GGA-PBEsol predicts that Al$_{2}$ScCNO (space group R$\bar{3}$m, No. 166) (remark: doubtful: the gap is so narrow that the bands may be inverted) has a CBM effective mass of 0.54 m_e. rVV10 gives CdSnSeTe (space group Pmc2$_{1}$, No. 26) (at the lattice parameters of SnGeSeTe) an average nearest-neighbor distance of 2.839 Å and an average distance from the Cd site to its 3 nearest neighbors of 2.832 Å. r²SCAN gives NbHfC (space group R3m, No. 160) a formation energy from the elements of -0.65 eV atom⁻¹. HSE gives AlGa$_{2}$AsSb$_{2}$ (space group I$\bar{4}$m2, No. 119) (-3% axial strain along [110] at fixed cross-section) a N(E) within ~0.2 eV of E$_{F}$ of 0.336 states/eV per atom. SevenNet-l3i5+D3(BJ) (machine-learned potential) predicts that BiSF (space group P6$_{3}$mc, No. 186) has a formation energy from the elements of -1.33 eV atom⁻¹. HSE12s gives Au2AgIn2Sn (space group P-4m2) (-0.75% biaxial strain in the (001) plane) a mean atomic volume of 23.3 A^3/atom. r²SCAN gives Au$_{3}$Ti$_{2}$ (space group P4/nmm, No. 129) a formation energy from the elements of -0.48 eV atom⁻¹. r²SCAN predicts that ordered Ga$_{0.25}$Al$_{0.75}$N (space group R3m, No. 160) (at 12 GPa) has a lowest optical phonon frequency at Γ (imaginary shown as negative) of 131.3 cm-1, a lattice thermal conductivity at 300 K, averaged over x, y and z of 173.4 W m-1 K-1, a phonon thermal conductivity perpendicular to the c-axis at 300 K of 219.8 W m-1 K-1 and a lattice thermal conductivity (κ$_{xx}$ + κ$_{yy}$ + κ$_{zz}$)/3 at 300 K with one isotope per element of 183.0 W m-1 K-1. r²SCAN predicts that TiAg$_{2}$MgSe$_{4}$ (space group I$\bar{4}$, No. 82) has a mean atomic volume of 26.1 A^3/atom. r²SCAN gives LiAgSc2S4 (space group I-4) a static dielectric constant of 8.0. GGA-PBEsol predicts that ordered Rb$_{0.5}$Li$_{0.5}$Cl (space group Cmcm, No. 63) (remark: without LO-TO splitting) has a highest phonon wavenumber at q = 0 (without LO–TO splitting) of 379 cm-1. MACE-MPA-0 (machine-learned potential) predicts that MgCaSrPAs (space group Cmc2$_{1}$, No. 36) (at 0.5 GPa) has a mean atomic volume of 25.5 A^3/atom.